Computed values

r2SCAN with the gap of HSE06, with independent particles gives MgHfN2 (space group I41/amd, no. 141) a film extinction coefficient at 633 nm of 0.00 and a film refractive index at 633 nm of 2.76. a calculation of effective masses (r2SCAN on HSE06's structure, without spin-orbit coupling) gives Bi2Ti2O7 (space group Fd-3m) a VB1–VB2 splitting at the VBM of 0.00 eV.